Computed values

Formula & Symmetry & Method & Result \\
\hline
monoclinic Na$_3$Fe$_2$O$_6$ & C2 & r2SCAN+U & mean Bader basin volume (Na) 7.9 Å³; mean Bader basin volume (Fe) 6.8 Å³; mean Bader basin volume (O) 14.6 Å³ \\
Mg3Sc4S8 & C2/m & r2SCAN & states at the Fermi level 0.28 per eV per atom \\
monoclinic PdTi$_2$S$_4$ & C2/m & r2SCAN & mean interband ε2 from 800 to 2500 nm 25 \\
rhombohedral lithium selenoindate & R-3m & r2SCAN + SOC & valence spin splitting 0.00 meV; valence spin splitting coefficient α 0.00 eV Å; conduction spin splitting 0.00 meV; conduction spin splitting coefficient α 0.00 eV Å \\
hexagonal lithium strontium orthophosphate & P6$_1$ & r2SCAN & distance to the next valence band 0.00 eV \\
monoclinic KTlAgCl$_3$ & P2$_1$/m & r2SCAN+rVV10 & electron density of states mass 1.8 m_e; effective density of conduction states at 300 K 5.9e+19 per cm³; distance to the next conduction band 1.25 eV; hole mass 4.1 m_e; hole density of states mass 8.4 m_e; effective density of valence states at 300 K 6.2e+20 per cm³ \\
monoclinic Hf$_5$TaC$_4$ & C2/m & r2SCAN & unscreened plasma energy of free electrons 2.92 eV; least unscreened plasma energy over polarisations 2.42 eV; lowest plasmon 21.24 eV; sunlight absorbed by an opaque piece 48 %; daylight through a 10 nm film 31 %; width of hyperbolic range 0.00 eV \\
tetragonal Hf$_2$ZrCo$_2$ & P4/mbm & r2SCAN & nearest neighbours (Hf–Co) 2.68 Å; nearest neighbours (Zr–Co) 2.86 Å \\